Computed values

crystal	case	theory	remark	result
single Ge-for-Ru substitution 1.3 Å under the terminating Al plane of RuAl(100)	-	rev-vdW-DF2	metastable, as the impurity lies lower away from the site	height of Ge above the clean surface's top atoms -1.59 Å; displacement of Ge from the lattice site 0.33 Å; distance from Ge to the nearest Ru 2.59 Å; distance from Ge to the nearest Al 2.62 Å; Bader charge of Ge -0.84 e; largest displacement of a host atom 0.20 Å
germanium incorporated substitutionally at one lattice site 4.0 Å into ferromagnetic cobalt from its (0001) surface	-	rev-vdW-DF2	-	height of Ge above the clean surface's top atoms -3.95 Å; displacement of Ge from the lattice site 0.02 Å; distance from Ge to the nearest Co 2.49 Å; Bader charge of Ge 0.04 e; change in the slab's magnetic moment -3.0 μB; largest displacement of a host atom 0.06 Å
single Ge-for-Mo substitution 4.1 Å under the terminating Si plane of Mo3Si(110)	-	rev-vdW-DF2	-	height of Ge above the clean surface's top atoms -4.09 Å; displacement of Ge from the lattice site 0.03 Å; distance from Ge to the nearest Mo 2.41 Å; distance from Ge to the nearest Si 2.74 Å; Bader charge of Ge -0.13 e; largest displacement of a host atom 0.08 Å
single Ge-for-Ta substitution 1.3 Å under the terminating Al plane of Al3Ta(110)	optimized geometry has Ge off its nominal site	rev-vdW-DF2	-	height of Ge above the clean surface's top atoms 0.14 Å; displacement of Ge from the lattice site 1.40 Å; distance from Ge to the nearest Al 2.68 Å; Bader charge of Ge -1.04 e; largest displacement of a host atom 0.21 Å
single Ge-for-Nb substitution 1.2 Å under the terminating Si plane of NbSi2(10-12)	optimized geometry has Ge off its nominal site	rev-vdW-DF2	-	height of Ge above the clean surface's top atoms 0.15 Å; displacement of Ge from the lattice site 2.05 Å; distance from Ge to the nearest Si 2.38 Å; distance from Ge to the nearest Nb 2.65 Å; Bader charge of Ge -0.11 e; largest displacement of a host atom 1.13 Å
substitutional Ge at a lattice site 2.3 Å below the stepped Mo(321) surface	-	rev-vdW-DF2	-	height of Ge above the clean surface's top atoms -2.37 Å; displacement of Ge from the lattice site 0.05 Å; distance from Ge to the nearest Mo 2.65 Å; Bader charge of Ge -0.33 e; largest displacement of a host atom 0.15 Å